Task: estimate the BLYP result for Ni [Fm-3m] (-0.75% uniaxial strain along [111]).
Answer: net magnetic moment μ 0.59 μB/atom
In the lab, unstrained Ni (Fm-3m) shows a saturation moment per atom of 0.604 μB (extrapolated to 0 K).

Q: What does SG4 give for CaLaAlSn [Amm2, #38]?
A: The average volume per atom is 29.2 A^3/atom.

Task: estimate the HSE result for Cu2ZnGaTe4 [C2, #5].
Answer: computed energy band gap 0.00 eV

Q: What does N12 give for Cr2AuSe4 [Fd-3m, #227]?
A: The net magnetic moment μ is 0.75 μB/atom.

Q: What does BEEF-vdW give for Cu2CdSnSe3Te [Ama2, #40] (remark: doubtful: it includes the strain energy of another functional's geometry)?
A: The ΔE_f is -0.31 eV atom⁻¹.

Q: What does MACE-MPA-0+D3(BJ) (machine-learned potential) give for Sr2CaSnO [P4/mmm, #123]?
A: The G_VRH is 42.16 GPa, the E_Hill is 100.7 GPa, the elastic constant C11 is 108.7 GPa, the elastic constant C12 is 20.41 GPa, the elastic constant C13 is 35.67 GPa and the elastic constant C33 is 93.83 GPa.

Task: estimate the SevenNet-l3i5+D3(BJ) (machine-learned potential) result for Cs2KSnOF5 [I4mm].
Answer: G_VRH 15.56 GPa, E_Hill 39.74 GPa, elastic constant C11 50.09 GPa, elastic constant C12 27.95 GPa, elastic constant C13 14.99 GPa and elastic constant C33 52.25 GPa

Q: What does vdW-DF-cx give for C2H12Ga2N2 [P21/c, #14] (under an applied pressure of 2 GPa) (remark: doubtful)?
A: The hole effective mass m_h* harmonically averaged over directions is 1.775 m_0.

Task: estimate the MS0 result for NbPd3Pt5 [Imm2, #44] (remark: doubtful: the average over energy may be far from the value at the Fermi level itself, and can even change the other way).
Answer: density of states N(E) averaged over approximately E_F ± 0.2 eV 0.840 states/eV per atom

Task: estimate the HSE result for WO3 [Pm-3m, #221] (sheared by +1.5% between the [110] and [001] axes).
Answer: computed energy band gap 1.69 eV
Measurements on unstrained WO3 (P21/c) find a band gap of 2.7 eV (indirect).

Q: What does vdW-DF2 give for C46H26Br6N8O12 [P-1, #2] (under an applied pressure of 1 GPa) (remark: doubtful)?
A: The hole effective mass m_h* harmonically averaged over directions is 6.055 m_0.

Task: estimate the sX-LDA result for TiFeN [P4/nmm, #129] (moments alternating up-down-up-down).
Answer: net magnetic moment μ 0.00 μB/atom